First-principles data

According to r²SCAN molecular dynamics, the O recoil in hafnium dioxide (monoclinic P2_1/c baddeleyite structure with a < b < c and β = 99°, CN = 3 (Hf), 192-atom cell, 0 K, knock-on direction [1 -0.98 0.34], 17° off aiming at a bonded neighbour, line of flight 0.6 Å from the Hf atom 2.0 Å in front, one MD trajectory after a 42.8 eV recoil) has a number of vacant Hf sites left of 0.00, a number of vacant O sites left of 1, a number of atoms left out of place (interstitial, shifted or on another element's site) of 2, a number of atoms that took a like atom's site of 0.00 and a final distance of the struck atom from its site of 5.3 Å.